[r2SCAN] CaAu4Zn2Ga [R-3m]: total DOS at the Fermi energy calculated with SOC = 0.34 per eV per atom
[r2SCAN] Sr3Zn2In2 [C2/m]: plasma energy ħω_p = 3.20 eV, Fermi velocity v_F (rms) = 4.54 ×10⁵ m/s, ρ·λ = 23.4 ×10⁻¹⁶ Ω m², smallest principal plasma frequency = 1.99 eV, Drude plasma energy (maximum over directions) = 4.44 eV, ρ_0λ along the best axis = 13.5 ×10⁻¹⁶ Ω m²
[r2SCAN] Sr3Al2 [Cmmm]: reflectivity at 450 nm = 52 %, reflectivity at 550 nm = 50 %, reflectivity at 633 nm = 51 %, reflectivity at 650 nm = 52 %
[r2SCAN] Fe7Co [C2/m]: Co local moment = 1.93 μ_B
[r2SCAN+U] K2CoSiO4 [Pca2_1]: average QTAIM atomic volume of K = 18.3 Å3, average QTAIM atomic volume of Co = 11.4 Å3, average QTAIM atomic volume of Si = 2.8 Å3, average QTAIM atomic volume of O = 16.2 Å3
[r2SCAN] Pd8As2Te [C2/m]: plasma energy ħω_p = 3.44 eV, Fermi velocity v_F (rms) = 4.29 ×10⁵ m/s, ρ·λ = 19.3 ×10⁻¹⁶ Ω m², smallest principal plasma frequency = 2.71 eV, Drude plasma energy (maximum over directions) = 3.95 eV, ρ_0λ along the best axis = 14.1 ×10⁻¹⁶ Ω m²
[r2SCAN+rVV10] Rb3LaCe2Te6 [C2/m]: first-neighbor distance r(Ce–Te) = 3.22 angstrom, first-neighbor distance r(La–Te) = 3.24 angstrom, first-neighbor distance r(Rb–Te) = 3.64 angstrom
[r2SCAN] LiCaTa2O6F [Imma]: formation energy relative to the convex hull = 40 meV/atom, E_coh per atom = 6.64 eV atom⁻¹, mass density = 6.26 g/cm^3, SOC-corrected formation energy = -3.227 eV atom⁻¹
[r2SCAN] CaNiGa3Ge [I4mm]: unscreened Drude plasma frequency ħω_p = 4.37 eV, minimum unscreened plasma energy over polarizations = 3.15 eV, first (lowest) plasmon energy = 14.57 eV, plasmonic figure of merit −ε′/ε″ at 633 nm = 0.02, solar absorptance at zero transmittance = 36 %, VLT (10 nm film) = 15 %
[r2SCAN] CoIr4Ga3 [I4/mmm]: mean atomic volume = 13.6 Å^3/atom
[r2SCAN] Y2O3 [R-3c]: first-neighbor distance r(Y–O) = 2.24 angstrom
[r2SCAN] La3WC3 [Cmcm]: mean atomic volume = 20.2 Å^3/atom
[r2SCAN] Ba3Sr6Mg [P2_1/m]: number of electrons in occupied 5p states per Ba atom = 6.0, E_F-referenced center of mass of the occupied Ba 5p partial DOS = -14.68 eV
[r2SCAN] ScTi4S8 [R-3m] (remark: metallic, and in good metals electrons carry most of the heat): Pugh's ductility index (B/G) = 1.41, longitudinal speed of sound = 6.38 km/s, transverse sound velocity = 3.85 km/s, Debye velocity = 4.26 km/s, Debye temp. = 476 K, κ_min = 1.1 W/m·K
[HSE06] Ni(NH3)4(SCN)2 [C2/m]: calculated E_gap = 5.10 eV
[r2SCAN] MnPd7Sb2 [I4/mmm]: plasma energy ħω_p = 4.86 eV, Fermi velocity v_F (rms) = 7.24 ×10⁵ m/s, ρ·λ = 16.6 ×10⁻¹⁶ Ω m², smallest principal plasma frequency = 4.60 eV, Drude plasma energy (maximum over directions) = 5.34 eV, ρ_0λ along the best axis = 14.6 ×10⁻¹⁶ Ω m²